Simulation summary

Q: What does r²SCAN on HSE06 geometries give for Si on Hf's site next to Ti on Hf's site in monoclinic HfO2 (space group P21/c) (charge -1, spin 1/2, about C1 symmetry, nucleus: O with 1 Ti at 2.07 Å and 3 Hf at 2.17 to 2.26 Å, 2.07 Å from the atom with the most spin)?
A: The spin density integrated over the atom's Voronoi cell is 0.007 electrons.

Task: estimate the r²SCAN on HSE06 geometries result for Se_C in 4H-silicon carbide (space group P6₃mc, no. 186) (4H polytype, charge +1, spin 1/2, on the hexagonal site of C, about Cs symmetry, nucleus: Si with 4 C at 1.87 to 1.90 Å, 3.14 Å from the atom with the most spin, mean of 2 alike).
Answer: spin density integrated over the atom's Voronoi cell 0.014 electrons